First-principles data

Formula	System	Theory	Remark	Result
unsupported (112) nanosheet comprising 8 cationic layers of t-HfO<sub>2</sub> (P42/nmc)	indexed in a 3.6 × 3.6 × 5.2 Å basis, double-sided NH<sub>3</sub> adsorption, 3 per side per 36 Å² cell	r2SCAN+rVV10	not checked against measurements; the film left that phase as it relaxed, and what it became depends on the search; the bare film is only metastable	integral adsorption energy per NH<sub>3</sub>, starting from the uncovered film (negative for exothermic uptake) -1.545 eV
unsupported (101) nanosheet comprising 5 cationic layers of t-Hf<sub>0.5</sub>Zr<sub>0.5</sub>O<sub>2</sub> (P42/nmc)	indices based on a 3.6 × 3.6 × 5.2 Å unit cell, alternating Hf/Zr layers, 4 NH substituted for O per 45 Å² on each side	r2SCAN+rVV10	not checked against measurements; the bare film is only metastable	ΔE per O → NH substitution vs. the bare slab (NH<sub>3</sub> in, H<sub>2</sub>O out, negative if favorable) 1.066 eV
free-standing (001) slab of polar orthorhombic (Pca21) ZrO<sub>2</sub> with 6 cation layers	polar axis along c, 1 × (O → 2 Cl) per face per 27 Å² cell, face polarity as cut	LDA on r2SCAN+rVV10 geometries	not checked against measurements; the film left that phase as it relaxed, and what it became depends on the search; rough, as the bare film leaves this phase	substitution energy per O replaced with 2 Cl, relative to the clean slab, with HCl as reactant and H<sub>2</sub>O as by-product (negative if exothermic) -1.377 eV